crystal & space group & theory & bulk modulus [GPa] \\
\hline
Sc2GaAlN4 & Cm & PET-OMAD-S+D3(BJ) (machine-learned potential) & 225 \\
monoclinic SrCaP$_4$ & C2, monoclinic & HSE06 & 39 \\
triclinic Ti$_2$Mo$_8$AlNi & P-1, triclinic & PBEsol & 213 \\
orthorhombic LaCN$_2$F & Cmcm, orthorhombic & SevenNet-0 (machine-learned potential) & 94 \\
tetragonal WPt$_7$ & I4/mmm, tetragonal & EAM (force field) & 242 \\
orthorhombic HfTa$_3$SiC$_2$ & Cmcm, orthorhombic & PBEsol & 242 \\
hexagonal PuAu$_5$ & P6/mmm, hexagonal & PET-OMat-S (machine-learned potential) & 105 \\
CaLiGe & P63/mmc & PBEsol & 41 \\